Computed values

Q: What does r2SCAN+rVV10 give for rhombohedral GdRbS₂ (space group R3̄m)?
A: The shear modulus is 29.1 GPa, the Young's modulus is 72.3 GPa, the Poisson ratio is 0.24, the density is 4.62 g/cm³, the hydrostatic bulk modulus is 47.2 GPa and the universal anisotropy index is 0.59.

Task: estimate the r2SCAN meta-GGA result for tetragonal AlV₃ (space group P4/mmm).
Answer: shear modulus 87.9 GPa, Young's modulus 218 GPa, Poisson ratio 0.24, density 5.27 g/cm³, hydrostatic bulk modulus 138 GPa and universal anisotropy index 0.16

Q: What does r2SCAN meta-GGA give for trigonal BiO₆TaTi (space group P3̄1c)?
A: The shear modulus is 72.1 GPa, the Young's modulus is 187 GPa, the Poisson ratio is 0.30, the density is 7.60 g/cm³, the hydrostatic bulk modulus is 147 GPa and the universal anisotropy index is 0.69.

Task: estimate the r2SCAN meta-GGA result for Ti8GaGe2 (space group C2/m).
Answer: shear modulus 51.0 GPa, Young's modulus 133 GPa, Poisson ratio 0.30, density 5.47 g/cm³, hydrostatic bulk modulus 110 GPa and universal anisotropy index 3.9

Q: What does r2SCAN meta-GGA give for Zr2Co2Pt (space group P4/mbm)?
A: The shear modulus is 61.8 GPa, the Young's modulus is 165 GPa, the Poisson ratio is 0.33, the density is 10.4 g/cm³, the hydrostatic bulk modulus is 161 GPa and the universal anisotropy index is 0.32.

Task: estimate the r2SCAN+rVV10 result for trigonal P₂Sn₂Sr (space group P3̄m1).
Answer: shear modulus 23.1 GPa, Young's modulus 56.9 GPa, Poisson ratio 0.23, density 4.72 g/cm³, hydrostatic bulk modulus 32.7 GPa and universal anisotropy index 0.69

Task: estimate the r2SCAN meta-GGA result for TmCo4B (space group P6/mmm).
Answer: shear modulus 79.7 GPa, Young's modulus 208 GPa, Poisson ratio 0.30, density 9.56 g/cm³, hydrostatic bulk modulus 174 GPa and universal anisotropy index 0.08

Task: estimate the r2SCAN meta-GGA result for cubic RhScYZn (space group F4̄3m).
Answer: shear modulus 27.2 GPa, Young's modulus 74.6 GPa, Poisson ratio 0.37, density 6.49 g/cm³, hydrostatic bulk modulus 98.5 GPa and universal anisotropy index 0.08